First-principles data

## amorphous InGaZnO₄ with 6.9 OH groups/nm², surface Zn atom (bonded to 4 O; 2.6 Å below the adsorbate-free surface's top heavy atom) beside intact adsorbed ZrCl4, 0.86 nm⁻² coverage
r2SCAN ΔSCF on r2SCAN+rVV10 geometries results
remark: its lab check passed, but had no case like this; one small patch, and a learned potential made the glass; the surface is metastable, as it has a lower form; its calibration, in a metal, may not carry over; a bond of the surface opens
core-level Zn 2p3/2 binding energy (from the vacuum level of the adsorbate-free surface, calibrated to one measured line): 1025.71 eV